Computed values

CdHgSSe (R3m), neutral Hg-on-Se antisite, under -3% of biaxial strain in the (0001) plane (on the ordered crystal's own axes), 28-atom cell | PBEsol | average outward relaxation of the first-neighbor shell around the defect -0.039 Å | maximum host-atom displacement 0.790 Å
GaIn3TeSe3 (P3m1), neutral indium antisite on the gallium site, supercell size: 32 atoms | PBE+D3(BJ) | average outward relaxation of the first-neighbor shell around the defect 0.125 Å | maximum host-atom displacement 0.213 Å
α-quartz GeO2 (P3221), neutral germanium-site vacancy, supercell size: 27 atoms | PBEsol | average outward relaxation of the first-neighbor shell around the defect -0.209 Å | maximum host-atom displacement 0.627 Å
SnGeO4 (Pnc2), neutral Ge vacancy, 24-atom cell | r2SCAN | average outward relaxation of the first-neighbor shell around the defect 0.088 Å | maximum host-atom displacement 0.273 Å
α-TeO2, neutral tellurium-site vacancy, supercell size: 24 atoms | r2SCAN | average outward relaxation of the first-neighbor shell around the defect 0.369 Å | maximum host-atom displacement 1.176 Å
InAl3N4 (indium aluminum nitride) (P3m1), neutral nitrogen-site vacancy (site 1 of 4), supercell size: 32 atoms | PBEsol | average outward relaxation of the first-neighbor shell around the defect 0.000 Å | maximum host-atom displacement 0.068 Å
ZrHfGe2S2 (P4mm), neutral hafnium-site vacancy, supercell size: 24 atoms | PBE | average outward relaxation of the first-neighbor shell around the defect 0.009 Å | maximum host-atom displacement 0.113 Å
Mg3MnO4 (C2/m), neutral Mg-on-Mn antisite, 32-atom cell | PBEsol | average outward relaxation of the first-neighbor shell around the defect -0.047 Å | maximum host-atom displacement 0.056 Å
Ru-Pt compound Ru3Pt (Imm2), neutral platinum-site vacancy, supercell size: 36 atoms | r2SCAN | average outward relaxation of the first-neighbor shell around the defect -0.055 Å | maximum host-atom displacement 0.098 Å
Ga6PAs2Sb3 (Pm), neutral gallium-site vacancy (site 4 of 6), supercell size: 24 atoms | PBE | average outward relaxation of the first-neighbor shell around the defect -0.285 Å | maximum host-atom displacement 0.776 Å
ScInAl2N4 (scandium indium aluminum nitride) (R3m), neutral nitrogen-site vacancy (next to 3 Al and 3 Sc), supercell size: 32 atoms | PBE | average outward relaxation of the first-neighbor shell around the defect 0.052 Å | maximum host-atom displacement 0.074 Å
CdZnS2 (cadmium zinc sulfide) (P3m1), neutral sulfur-site vacancy (next to 3 Cd and 1 Zn), supercell size: 36 atoms | PBEsol | average outward relaxation of the first-neighbor shell around the defect -0.282 Å | maximum host-atom displacement 0.575 Å